First-principles data

Formula  Symmetry  Functional  Near-Fermi-level density of states (DOS, window half-width ≈ 0.2 eV) [states/eV per atom]
YRu₂Zn₂C  P4/mmm, No. 123  DFT-LDA  0.458